First-principles data

Compound & Symmetry & Case & Method & Defect's formation energy in mid-gap, under the growth that favours it [eV] & Interstitial's formation energy in mid-gap, from its element [eV] \\
\hline
Zn2SiO4 & I-42d & interstitial Cu & the study of a defect (r²SCAN, against HSE06's band edges) & 1.92 & 1.92 \\